Simulation summary

We ran r2SCAN+rVV10 on a single Mo adatom on the Al(111) surface whose outermost layer is one-quarter Sn (remark: the adatom is metastable, as it's lower once it enters or rearranges the surface; the adatom is partly embedded, or the surface buckles under it; the added element's arrangement is assumed) and found that its nearest-neighbor Al distance at the lowest-energy site is 2.57 angstrom, its adsorption height at the most stable site, measured from the clean surface's topmost atom is 0.29 angstrom and its size of the adatom's Hirshfeld spin moment at its lowest-energy binding site is 0.00 μB.